At the hybrid DFT (HSE06) level, double perovskite Sr₂CaIrO₆ shows a theoretical energy gap of 1.81 eV.
At the r2SCAN+rVV10 level, α-SnSe in Pnma shows a shear modulus of elasticity of 20 GPa and a Young's modulus of elasticity of 48 GPa. In the lab, it shows a shear modulus of 16 GPa (α) and a Young's modulus of 39 GPa (α).